PBEsol on HSE06 geometries predicts that Ta_Hf–La_Hf in HfZrO4 [Pc, No. 7] (polar orthorhombic phase, Hf and Zr in alternate (001) planes, charge -1, spin 1/2, about C1 symmetry, nucleus: Zr with 7 O at 2.04 to 2.26 Å, 3.45 Å from the atom with the most spin) (remark: hardly checked against measurements for such a metal; the isotropic part is numerically unsure by about 3 MHz; the isotropic part lacks core polarization) has an a_iso(⁹¹Zr) of -6.99 MHz.
DD-PBE0 on HSE06 geometries gives Ga_Zr–Al_Zr in baddeleyite (ZrO2) (charge -1, spin 1/2, about C1 symmetry, nucleus: Zr with 7 O at 2.05 to 2.35 Å, 4.89 Å from the atom with the most spin) (remark: this charge is never the stable one; the isotropic part is numerically unsure by about 3 MHz; the isotropic part lacks core polarization) an a_iso(⁹¹Zr) of -2.45 MHz.